Calculated properties

Crystal, Symmetry, Functional, Spectral width of the hyperbolic regime [eV], Average interband ε₂ between 800 and 2500 nm
intermetallic LiPd2Tl, I4/mmm, r²SCAN, 0.00, 19